HSE06 gives a defect pair of a C-for-O substitution and a Sn-for-Si substitution in quartz (SiO₂) (space group P3₂21) (charge +1, spin 1/2, about C1 symmetry, nucleus: Sn with 2 O at 1.97 to 2.30 Å, part of the defect, 3.03 Å from the atom with the most spin) (remark: this charge is never the stable one; the isotropic part lacks core polarization) an isotropic component of the tin-119 hyperfine tensor of -81.9 MHz and an anisotropic part (A∥ − a)/2 of the ¹¹⁹Sn hyperfine interaction of -37.8 MHz.